{"formula": "Sr2CdBi2", "sg": "Cmc21", "xc": "r²SCAN", "ΔH_f [eV atom⁻¹]": -0.89}
{"formula": "As2Ba3Be3H3P", "sg": "#146", "xc": "GGA-PBEsol", "remark": "doubtful: two programs disagree under PBEsol", "direction-averaged hole mass m_h (harmonic mean) [mₑ]": 2.286}
{"formula": "GaIn2N4Sc(0 1 0) slab", "sg": "#8", "case": "6.4 Å thin film", "xc": "r²SCAN+D3(BJ)-ATM", "theoretical lowest direct bandgap [eV]": 0.308}
{"formula": "Ruddlesden-Popper strontium orthotitanate", "case": "Mo atom occupying a Ti lattice site, 1 in every 5 substituted", "xc": "r²SCAN+rVV10", "remark": "doubtful: the moment doesn't fit the electron count, so bands are partly filled on this k-mesh", "total spin magnetic moment of the cell [μB]": 1.778, "highest spin moment of any atom [μB]": 0.951}
{"formula": "Br2KLi", "sg": "#63", "xc": "mBEEF", "remark": "doubtful: it includes the strain energy of another functional's geometry", "ΔH_f [eV atom⁻¹]": -1.94}
{"formula": "Cs2K4Pd3PtRb2Te8", "sg": "#1", "xc": "SCAN+rVV10", "remark": "doubtful: it includes the strain energy of another functional's geometry", "formation energy referenced to the C2 phases of CsRbK2Pt2Te4 and CsRbK2Pd2Te4 [meV/atom]": 1.051}
{"formula": "Ga2In2Se3Te", "case": "neutral Se vacancy defect (site 3 of 3) in a sheet, calculated in a cell of 32 atoms", "xc": "HSE", "remark": "doubtful", "E_vac − E_CBM [eV]": 4.31}
{"formula": "AuInPd2Sc4", "sg": "#166", "xc": "r²SCAN", "a-axis length [Å]": 4.778, "cell length c [Å]": 23.54}
{"formula": "Al2SeTe3Zn", "sg": "#1", "xc": "GGA-PBEsol", "mean clamped-ion dielectric constant": 8.232, "zero-frequency electronic refractive index (directional average)": 2.869}
{"formula": "GaNi4Zr", "sg": "#216", "case": "neutral Zr vacancy defect, 24-atom supercell, elemental reference states", "xc": "HSE", "remark": "doubtful: it includes the strain energy of another functional's geometry", "formation energy E_f [eV]": 3.12}
{"formula": "AgCaF3", "sg": "#161", "xc": "GGA-PBEsol", "ΔH_f [eV atom⁻¹]": -2.65}
{"formula": "Al2As6Ga5InP2", "sg": "#42", "xc": "PET-OMat-S (machine-learned potential)", "mean atomic volume [Å³ per atom]": 23.7}
{"formula": "AgGaO2", "sg": "Pna21", "case": "(010) surface, 14.2 Å film", "xc": "GGA-PBEsol", "valence band maximum below the vacuum level [eV]": 6.81}
{"formula": "CsCl-type CoSi", "sg": "Pm-3m", "case": "In substituting for Si, 1 in 16", "xc": "GGA-PBEsol", "average DOS within approximately ±0.4 eV of the Fermi level [states/eV per atom]": 0.573, "total spin magnetic moment of the cell [μB]": 0.000, "highest spin moment of any atom [μB]": 0.000}
{"formula": "SrPb2F6", "sg": "Immm", "case": "(001) surface, 18.6 Å film", "xc": "r²SCAN+rVV10+SOC", "E_vac − E_CBM [eV]": 2.29}
{"formula": "NaLaOsH6", "sg": "F-43m", "case": "Ca substituting for Na, 1 in 8", "xc": "GGA-PBEsol", "remark": "doubtful: the moment doesn't fit the electron count, so bands are partly filled on this k-mesh", "total spin magnetic moment of the cell [μB]": 0.687, "highest spin moment of any atom [μB]": 0.024}
{"formula": "AlLaMgNi(1 1 0) slab", "sg": "#36", "case": "7.9 Å thin film", "xc": "HISS+SOC", "workfunction [eV]": 4.08}
{"formula": "CsKS", "sg": "#129", "xc": "GGA-PBEsol", "minimum optical phonon frequency ω_min at the Γ point (imaginary modes negative) [cm-1]": 44.20}
{"formula": "Cs2Al2P2O9", "sg": "P-1", "case": "Zn substituting for Al, 1 in 4", "xc": "HISS", "theoretical width of the largest electronic gap close to E_F [eV]": 4.133, "theoretical E_gap (HOMO-LUMO) [eV]": 2.991, "total spin magnetic moment of the cell [μB]": 1, "highest spin moment of any atom [μB]": 0.799}
{"formula": "RbRuF6", "sg": "R-3m", "case": "(11-20) surface, 3.9 Å film", "xc": "r²SCAN", "net spin moment [μB per atom]": 0.38}
{"formula": "AlB2-type TiB2", "sg": "P6/mmm", "case": "Pt substituting for Ti, 1 in 8", "xc": "r²SCAN", "average DOS within approximately ±0.4 eV of the Fermi level [states/eV per atom]": 0.185}
{"formula": "AlGa3P4", "sg": "#24", "xc": "r²SCAN", "a-axis length [Å]": 5.461, "cell length b [Å]": 5.462, "cell length c [Å]": 21.82}
{"formula": "Au2CuGaSc4(11-20) slab", "sg": "#166", "case": "7.0 Å thin film", "xc": "HSE12s", "remark": "doubtful: it includes the strain energy of another functional's geometry", "specific surface energy [J m-2]": 1.26}
{"formula": "lead selenate(0 0 1) slab", "sg": "#14", "case": "10.5 Å thin film", "xc": "mBEEF", "remark": "doubtful: it includes the strain energy of another functional's geometry", "specific surface energy [J m-2]": 0.25}
{"formula": "In2OTi6(1 1 1) slab", "sg": "#225", "case": "14.3 Å thin film", "xc": "HISS", "remark": "doubtful", "workfunction [eV]": 4.49}
{"formula": "O2SnV", "sg": "#166", "case": "In atom occupying a Sn lattice site, 1 in every 7 substituted", "xc": "r²SCAN", "remark": "doubtful: the run may have ended in a false, metastable or unconverged electronic or spin state", "average DOS within approximately ±0.4 eV of the Fermi level [states/eV per atom]": 0.377, "electron spin polarization in an energy window around E_F [%]": 76.13, "total spin magnetic moment of the cell [μB]": 13.69, "highest spin moment of any atom [μB]": 1.640}
{"formula": "CoCu6Ni(11-20) slab", "sg": "#156", "case": "5.0 Å thin film", "xc": "r²SCAN", "net spin moment [μB per atom]": 0.30}
{"formula": "Ga2GeO5", "sg": "#58", "xc": "r²SCAN", "ΔH_f [eV atom⁻¹]": -2.00}
{"formula": "HfScZn2", "sg": "#225", "xc": "PET-OMAD-S (machine-learned potential)", "minimum optical phonon frequency ω_min at the Γ point (imaginary modes negative) [cm-1]": 148.1}
{"formula": "Ru2CoCu", "sg": "P-6m2", "case": "neutral Co-on-Cu antisite, 36-atom cell, from the pure elements", "xc": "r²SCAN", "remark": "doubtful", "formation energy E_f [eV]": 0.07}
{"formula": "hafnium digermanide(0001) slab", "sg": "#180", "case": "16.3 Å thin film", "xc": "HSE", "remark": "doubtful: it includes the strain energy of another functional's geometry", "specific surface energy [J m-2]": 1.75}
{"formula": "Al5GaN4P2", "sg": "#156", "case": "neutral P-on-N antisite (site 2 of 4), calculated in a cell of 36 atoms", "xc": "r²SCAN", "average outward relaxation of the first-neighbor shell around the defect [Å]": 0.318, "maximum host-atom displacement Δr_max [Å]": 0.340}